Computed values

Calculations on gaseous Te(NHMe)2 (name: bis(methylamido)tellurium) with CCSD(T)//ωB97X-D3(BJ) (remark: not checked against measurements) yield a vertical ionization energy of 8.09 eV, an adiabatic ionization energy of 7.45 eV, an adiabatic electron affinity of 0.23 eV and an anion vertical detachment energy of 1.36 eV.
With ωB97M-V//ωB97X-D3(BJ), we obtain for gaseous In(C5Me5) (name: (pentamethylcyclopentadienyl)indium) (remark: not checked against measurements) a vertical ionization energy of 7.34 eV and an adiabatic ionization energy of 6.87 eV.
With PBE0-D3(BJ)//ωB97X-D3(BJ), we obtain for gaseous CuClBr (name: bromochlorocopper) a vertical ionization energy of 10.55 eV.
Calculations on gaseous Ti(O)H2 (name: dihydridooxotitanium) with r2SCAN-D4//ωB97X-D3(BJ) (remark: not checked against measurements) yield a vertical ionization energy of 10.37 eV, an adiabatic ionization energy (the cation is rearranged) of 7.39 eV, a vertical electron affinity of 1.38 eV, an adiabatic electron affinity of 1.67 eV and an anion vertical detachment energy of 1.98 eV.
Calculations on gaseous InMe2(NMe2) (name: (dimethylamido)dimethylindium) with CCSD(T)//ωB97X-D3(BJ) (remark: not checked against measurements) yield a vertical ionization energy of 7.57 eV, an adiabatic ionization energy of 7.07 eV, an adiabatic electron affinity of 0.33 eV and an anion vertical detachment energy of 1.05 eV.
With PBE0-D3(BJ)//ωB97X-D3(BJ), we obtain for gaseous MoCl5(NH2) (name: amidopentachloromolybdenum) (remark: not checked against measurements) a vertical ionization energy of 10.16 eV, an adiabatic ionization energy (the cation is rearranged) of 8.70 eV, a vertical electron affinity of 3.93 eV, an adiabatic electron affinity of 4.34 eV and an anion vertical detachment energy of 4.48 eV.
Calculations on gaseous Mo(CO)4(PH3) (name: tetracarbonyl(phosphine)molybdenum) with PBE0-D3(BJ)//ωB97X-D3(BJ) (remark: not checked against measurements) yield a vertical ionization energy of 7.95 eV, an adiabatic ionization energy of 7.71 eV, a vertical electron affinity of 1.39 eV, an adiabatic electron affinity of 1.60 eV and an anion vertical detachment energy of 1.88 eV.
Calculations on gaseous PbOCl2 (name: dichlorooxolead) with PBE0-D3(BJ)//ωB97X-D3(BJ) (remark: not checked against measurements) yield a vertical ionization energy of 10.14 eV, an adiabatic ionization energy of 9.78 eV, a vertical electron affinity of 2.53 eV and an adiabatic electron affinity of 4.00 eV.
Calculations on gaseous SnH2(SiH3) (name: dihydrido(silyl)tin) with ωB97M-V//ωB97X-D3(BJ) (remark: not checked against measurements) yield a vertical ionization energy of 7.87 eV, an adiabatic ionization energy of 7.13 eV, a vertical electron affinity of 1.45 eV, an adiabatic electron affinity of 2.14 eV and an anion vertical detachment energy of 2.69 eV.
With ωB97M-V//ωB97X-D3(BJ), we obtain for gaseous AuF (name: gold monofluoride) (remark: not checked against measurements; includes a large, rough spin-orbit shift) a vertical ionization energy of 10.84 eV and an adiabatic ionization energy of 10.77 eV.
With r2SCAN-D4//ωB97X-D3(BJ), we obtain for gaseous SnH2(NMe3) (name: dihydrido(trimethylamine)tin) (remark: not checked against measurements) a vertical ionization energy of 7.35 eV, an adiabatic ionization energy of 6.92 eV, an adiabatic electron affinity (the anion is in loosely held pieces) of 0.44 eV and an anion vertical detachment energy (the anion is in loosely held pieces) of 1.50 eV.
With PBE0-D3(BJ)//ωB97X-D3(BJ), we obtain for gaseous Al(iPr)Cl2 (name: dichloro(isopropyl)aluminium) a vertical ionization energy of 9.79 eV and an adiabatic ionization energy of 8.83 eV.
With ωB97M-V//ωB97X-D3(BJ), we obtain for gaseous ZrCp2Cl (name: chlorobis(cyclopentadienyl)zirconium) (remark: not checked against measurements) a vertical ionization energy of 6.11 eV, an adiabatic ionization energy of 6.11 eV and a vertical electron affinity of 0.29 eV.
With B2GP-PLYP-D3(BJ)//ωB97X-D3(BJ), we obtain for gaseous MoSF4 (name: tetrafluorosulfidomolybdenum) (remark: not checked against measurements) a vertical ionization energy of 12.16 eV, a vertical electron affinity of 2.44 eV, an adiabatic electron affinity of 2.99 eV and an anion vertical detachment energy of 3.25 eV.
With ωB97M-V//ωB97X-D3(BJ), we obtain for gaseous SbF2Cl (name: chlorodifluoroantimony) (remark: not checked against measurements) a vertical ionization energy of 11.54 eV, an adiabatic ionization energy of 11.27 eV, a vertical electron affinity of 0.20 eV, an adiabatic electron affinity of 1.44 eV and an anion vertical detachment energy of 3.32 eV.
With CCSD(T)//ωB97X-D3(BJ), we obtain for gaseous AsFCl2 (name: dichlorofluoroarsine) a vertical ionization energy of 11.25 eV.
With ωB97M-V//ωB97X-D3(BJ), we obtain for gaseous RhCp(PH3) (name: (cyclopentadienyl)(phosphine)rhodium) (remark: not checked against measurements; a ground state's spin is unsure) a vertical ionization energy of 6.40 eV, an adiabatic ionization energy of 6.11 eV, a vertical electron affinity of 0.60 eV and an adiabatic electron affinity of 0.92 eV.
Calculations on gaseous CoCl2(py) (name: dichloro(pyridine)cobalt) with ωB97M-V//ωB97X-D3(BJ) (remark: not checked against measurements; an electronic state is unsure) yield a vertical ionization energy of 9.31 eV.
Calculations on gaseous GeMe (name: methylgermanium) with CCSD(T)//ωB97X-D3(BJ) (remark: not checked against measurements) yield a vertical ionization energy of 7.08 eV, an adiabatic ionization energy of 7.01 eV, a vertical electron affinity of 0.77 eV, an adiabatic electron affinity of 0.83 eV and an anion vertical detachment energy of 0.88 eV.
Calculations on gaseous B(NMe2) (name: (dimethylamido)boron) with B2GP-PLYP-D3(BJ)//ωB97X-D3(BJ) yield a vertical ionization energy of 8.33 eV.
Calculations on gaseous NiOF (name: fluorooxonickel) with CCSD(T)//ωB97X-D3(BJ) (remark: not checked against measurements) yield a vertical ionization energy of 12.24 eV, a vertical electron affinity of 3.09 eV, an adiabatic electron affinity of 3.10 eV and an anion vertical detachment energy of 3.21 eV.
With PBE0-D3(BJ)//ωB97X-D3(BJ), we obtain for gaseous Me2NNH2 (name: 1,1-dimethylhydrazine) a vertical ionization energy of 8.64 eV and an adiabatic ionization energy of 7.02 eV.
Calculations on gaseous PEt3 (name: triethylphosphine) with r2SCAN-D4//ωB97X-D3(BJ) (remark: this method's mean absolute error is over its lab check's limit) yield a vertical ionization energy of 8.02 eV.
With ωB97M-V//ωB97X-D3(BJ), we obtain for gaseous V(NEtMe) (name: (ethylmethylamido)vanadium) (remark: not checked against measurements) a vertical ionization energy of 6.04 eV, an adiabatic ionization energy (the cation is rearranged) of 5.76 eV, a vertical electron affinity of 0.54 eV, an adiabatic electron affinity of 0.66 eV and an anion vertical detachment energy of 0.68 eV.
With ωB97M-V//ωB97X-D3(BJ), we obtain for gaseous SO(OH)2 (name: sulfurous acid) a vertical ionization energy of 11.07 eV and an adiabatic ionization energy of 10.33 eV.
Calculations on gaseous SiH2(OH2) (name: aquadihydridosilicon) with B2GP-PLYP-D3(BJ)//ωB97X-D3(BJ) (remark: not checked against measurements) yield a vertical ionization energy of 7.99 eV, an adiabatic ionization energy of 7.20 eV, an adiabatic electron affinity (the anion is in loosely held pieces) of 0.91 eV and an anion vertical detachment energy (the anion is in loosely held pieces) of 1.47 eV.
Calculations on gaseous BaBr (name: barium monobromide) with r2SCAN-D4//ωB97X-D3(BJ) (remark: not checked against measurements) yield a vertical ionization energy of 4.92 eV, an adiabatic ionization energy of 4.93 eV, a vertical electron affinity of 0.79 eV, an adiabatic electron affinity of 0.85 eV and an anion vertical detachment energy of 0.84 eV.
Calculations on gaseous SiFClI (name: chlorofluoroiodosilyl radical) with PBE0-D3(BJ)//ωB97X-D3(BJ) (remark: not checked against measurements) yield a vertical ionization energy of 8.99 eV, a vertical electron affinity of 1.92 eV, an adiabatic electron affinity of 2.86 eV and an anion vertical detachment energy of 3.52 eV.
Calculations on gaseous YCp2 (name: bis(cyclopentadienyl)yttrium) with B2GP-PLYP-D3(BJ)//ωB97X-D3(BJ) (remark: not checked against measurements) yield a vertical ionization energy of 4.72 eV, an adiabatic ionization energy of 4.72 eV, a vertical electron affinity of 0.20 eV, an adiabatic electron affinity of 0.32 eV and an anion vertical detachment energy of 0.32 eV.
With CCSD(T)//ωB97X-D3(BJ), we obtain for gaseous SnCl(OEt) (name: chloro(ethoxo)tin) (remark: not checked against measurements) a vertical ionization energy of 10.00 eV, an adiabatic ionization energy of 9.38 eV, a vertical electron affinity of 0.82 eV, an adiabatic electron affinity of 1.05 eV and an anion vertical detachment energy of 1.24 eV.
With ωB97M-V//ωB97X-D3(BJ), we obtain for gaseous W(NH2) (name: amidotungsten) (remark: not checked against measurements; a ground state's spin is unsure) a vertical ionization energy of 6.98 eV, an adiabatic ionization energy of 6.98 eV, a vertical electron affinity of 0.41 eV and an adiabatic electron affinity of 0.52 eV.
Calculations on gaseous HfCl (name: hafnium monochloride) with CCSD(T)//ωB97X-D3(BJ) (remark: not checked against measurements; includes a large, rough spin-orbit shift) yield a vertical ionization energy of 7.19 eV, an adiabatic ionization energy of 7.07 eV, an adiabatic electron affinity of 0.38 eV and an anion vertical detachment energy of 0.49 eV.